With r²SCAN, we obtain for the (103) facet of Fe2Ir intermetallic (No. 139) a work function of 4.98 eV.
Calculations on the (21-30) facet of Hf9W4Se (hafnium tungsten selenide) (No. 194) with r²SCAN yield a work function of 3.36 eV.
With r²SCAN, we obtain for the (031) facet of Sc3Ir intermetallic (No. 62) a work function of 3.41 eV.
Calculations on the (110) facet of Ba2CuSn3 intermetallic (No. 69) with r²SCAN yield a work function of 3.35 eV.
Calculations on the (10-16) facet of Cu2HfGa intermetallic (No. 194) with r²SCAN yield a work function of 4.07 eV.
Calculations on the (110) facet of Mo3Zn2N (molybdenum zinc nitride) (No. 213) with r²SCAN yield a work function of 4.40 eV.
With r²SCAN, we obtain for the (201) surface of ScFe3Si2 (Pmmn) a work function of 3.54 eV.
Calculations on the (210) surface of Ti5Si4 (P41212) with r²SCAN yield a work function of 4.06 eV.